First-principles data

Formula & Space group & System & Method & Remark & Result \\
\hline
titanium replacing one tantalum atom 3.7 Å below the nitrogen-terminated (10-11) face of ε-phase TaN & - & - & BEEF-vdW on rescaled rev-vdW-DF2 geometries & the same calculation in rev-vdW-DF2 missed its lab check on pure metals & Ti_Ta defect formation energy with chemical potentials from solid Ti and solid Ta -1.03 eV \\
cubic yttrium oxide & Ia-3 & interstitial hydrogen atom adjacent to an interstitial hydrogen atom, charge +1, spin 1/2, about C1 symmetry, nucleus: O with 4 Y at 2.21 to 2.33 Å, 2.55 Å from the atom with the most spin & DFT-HSE06 & this charge is never the stable one & local p-channel spin population (PAW-sphere projection) 0.044 electrons \\
gas-phase proton-transfer reaction Nb(OH)F4 + H2O → Nb(OH)2F3 + HF & - & - & transition-state theory with Eckart tunneling on ωB97M-V//ωB97X-D3(BJ) & this method missed its lab check on rates & log10 of the reaction efficiency k/k_coll at 100 °C in the high-pressure limit -6.0; log10 of the reaction efficiency k/k_coll at 200 °C in the high-pressure limit -5.7; log10 of the reaction efficiency k/k_coll at 300 °C in the high-pressure limit -5.5; log10 of the reaction efficiency k/k_coll at 400 °C in the high-pressure limit -5.4 \\
diamond (carbon) & - & tin at a substitutional site adjacent to beryllium at a substitutional site, charge -1, spin 1/2, about C3v symmetry & DD-PBE0 on HSE06 geometries & - & sum of Be atomic spin populations 0.22 electrons; sum of C atomic spin populations 0.58 electrons; sum of Sn atomic spin populations 0.20 electrons \\
As substituting for Si at the metastable form of the coincidence interface of C54 TiSi2(001) with N-terminated wurtzite AlN(000-1) & - & most stable site, one solute atom per 0.79 nm², matched at 4:9 surface cells, rotated by 0.1°, AlN strained by 2.5% and 1.9%, with a the shortest axis and c the longest & DFT-r2SCAN & an idealized interface, with no sites tried inside the AlN; the clean interface may be only metastable & distance between the arsenic solute and its closest titanium neighbor 2.47 Å; distance between the arsenic solute and its closest silicon neighbor 2.49 Å; Bader charge of the As solute -1.09 e; arsenic solute atomic volume from Voronoi analysis 14.2 Å3 \\
In-Zn-O in the amorphous phase (In:Zn at. ratio 5:1) & - & O atom (neighbours In at 2.10 Å (which has 5 O), In at 2.13 Å (6 O), Zn at 2.14 Å (5 O), In at 2.18 Å (5 O)), defect-free, quenched sample 7, 1 eV broadening, energy scale calibrated to ZnO's measured peak & LAK with a full core hole on r²SCAN geometries & not checked against measurements; a learned potential made the glass & peak absorption cross section at the oxygen K edge (1st peak out of 4) 0.91 Mb; cross section at the 2nd of 4 maxima in the O K-edge NEXAFS 0.81 Mb; oxygen K-edge X-ray absorption cross section at peak 3 of 4 0.70 Mb; peak absorption cross section σ_peak at the oxygen K edge (4th peak out of 4) 0.46 Mb \\
wurtzite AlN & P63mc & Pd on Al's site, net spin 3 μB at charge 0 and 2 μB at charge -1 & DFT-r2SCAN & this method missed its lab check & acceptor ionization energy (−/0) 2.12 eV; E_CBM - E(−/0) 2.79 eV \\
non-crystalline Ga2O3 & - & O atom (bonded to 4 Ga; to 3 Ga without the defect; 3.77 Å from the defect) at an O vacancy with one H 2.4 Å away (charge -1; as H on metal; the missing O was bonded to 4 Ga; the metals nearest to the vacant site are Ga at 1.2 Å, Ga at 1.5 Å, Ga at 3.2 Å, Ga at 3.4 Å and Ga at 3.4 Å) & LAK on r²SCAN geometries & such values missed their lab check; a learned potential made the glass; metals trap two of the electrons & electric quadrupole coupling constant C_Q of the O-17 nucleus 2.59 MHz \\